DFT results

| Crystal | Symmetry | System | Method | Remark | Calculated energy gap [eV] | lab value |
|---|---|---|---|---|---|---|
| BCdH5 | C2/c | (001)-plane biaxial strain: -1.5%, cell clamped out of plane | LDA | - | 2.00 | - |
| 21R-SiC | R3m | +6.75% shear strain between [1-100] and [0001] | HSE06 | - | 2.39 | unstrained SiC (21R, R3m): band gap 2.86 eV (4.2 K, indirect, exciton gap (exciton binding energy not added)) |
| Rb2MnFeC6N6 | Fm-3m | +1% uniaxial strain along [111] | optB86b-vdW+SOC | - | 0.00 | - |
| SSe3SnZr | Cm | - | HSE06+D3(BJ) | doubtful | 0.29 | - |
| AuBa4Co | C2/m | - | r2SCAN | - | 0.00 | - |
| Al2Cd2F2GeO8Si | C2 | - | DSH | - | 6.25 | - |
| H3Se2 | P1 | at a pressure of 2 GPa | HSE06+D3 | - | 3.23 | - |
| Li2BeSnSe4 | I-4 | at 1.5 GPa | DD-r²SCANH | - | 3.32 | - |
| Ir6Pt | C2/m | - | MS1 | - | 0.00 | - |
| Mo3S4 | R-3 | at 9 GPa | HSEsol | - | 0.00 | Mo3S4 (Mo6PbS8 type, R-3) at ambient pressure: band gap 0 eV (a metal, no gap) |
| MoSe2 | P-6m2 | at a pressure of 2 GPa | rev-vdW-DF2 | - | 0.74 | MoSe2 (P63/mmc) at ambient pressure: band gap 1.09 eV (indirect, bulk) |
| wolframite-type GaNbO4 | - | - | HSE06 | - | 4.67 | - |
| Br2HTl | I4/mcm | [110], [001] shear strain component = +4.5% | HSEsol | - | 3.31 | - |
| BiLi3O4 | I-42m | - | r2SCAN | - | 1.88 | - |
| CoMoSi | F-43m | - | PBEsol+SOC | - | 0.00 | - |
| MgCu2In2S5 | Cm | - | HSE06 | - | 0.83 | - |